First-principles data

zinc-blende GaAs (F-43m), Be on Ga's site next to a vacancy of As, charge -1, spin 1/2, about Cs symmetry, nucleus: As with 4 Ga at 2.44 to 2.49 Å, 2.49 Å from the atom with the most spin, mean of 2 alike / r2SCAN on HSE06 geometries (remark: this charge is never the stable one) / quadrupole coupling eQVzz/h of ⁷⁵As 26.6 MHz / net spin on the atom (in its Voronoi cell) 0.058 electrons